Simulation summary

Within r2SCAN meta-GGA, the P-4m2 phase of Si<sub>3</sub>Ge with gallium substituted for 3.12% of its germanium atoms (3.8×10²⁰ dopants per cm³) (atomically ordered alloy, neutral dopants on a regular lattice, r2SCAN cell of the dopant-free crystal, SOC off) (remark: not checked against measurements) is found to have an energy of the conduction valley at 0.33 of the way from Γ to Z relative to the band edge (undoped host) of 0.189 eV and a change on doping in the energy of the conduction valley at 0.33 of the way from Γ to Z relative to the band edge of -0.006 eV.
the P-4m2 phase of Si<sub>3</sub>Ge with tin substituted for 6.25% of its germanium atoms (7.5×10²⁰ dopants per cm³) (atomically ordered alloy, neutral dopants on a regular lattice, r2SCAN cell of the dopant-free crystal, SOC off) was studied in TASK on r2SCAN geometries (remark: not checked against measurements), where its energy of the conduction valley at 0.33 of the way from Γ to Z relative to the band edge (undoped host) equals 0.254 eV and its change on doping in the energy of the conduction valley at 0.33 of the way from Γ to Z relative to the band edge equals 0.010 eV.